Calculated properties

| formula | case | method | remark | activation energy of the vacancy hop relative to that of Ta itself (difference in barriers minus vacancy binding) [eV] |
|---|---|---|---|---|
| Ta-site W in amorphous Ni50Ta50 | mean of the per-site values | PBEsol on r²SCAN geometries | the same calculation in r2SCAN missed its lab check; a learned potential made the glass; only 2 sites gave a value; sites were chosen for an easy hop of the host's atom | 0.72 |
| Ta-site B in amorphous Ru50Ta50 | mean of the per-site values | r2SCAN | this method missed its lab check; a learned potential made the glass; some hops differ from the host atom's; only 1 site gave a value; sites were chosen for an easy hop of the host's atom | -0.65 |
| Ta-site Cu in amorphous Ta50C25N25 | mean of the per-site values | RPBE on r²SCAN geometries | not checked against measurements; a learned potential made the glass; some hops differ from the host atom's; only 1 site gave a value; sites were chosen for an easy hop of the host's atom | -0.50 |
| Y on Ta's site in amorphous Ru50Ta50 | mean over sites | r2SCAN | this method missed its lab check; a learned potential made the glass; only 1 site gave a value; sites were chosen for an easy hop of the host's atom | -1.18 |